{"formula": "amorphous phase of InGaZnO4 (270 K/ps quench)", "case": "Ga atom (bonded to 4 O; 2.81 Å from the defect) at interstitial H (charge +1; as a hydroxyl; nearest metals Zn at 2.3 Å, Zn at 2.4 Å, Ga at 2.5 Å, Ga at 2.8 Å and In at 3.2 Å)", "xc": "r²SCAN", "remark": "not checked against measurements; a learned potential made the glass; without the cell's charged background, about 0.2 eV higher per unit of positive charge; with the core hole its sign may differ", "ΔE_B(Ga 1s, initial state) with respect to the pristine-film Ga average [eV]": 0.30, "initial-state gallium 1s core-electron binding energy minus that of the same atom without the defect [eV]": 0.36}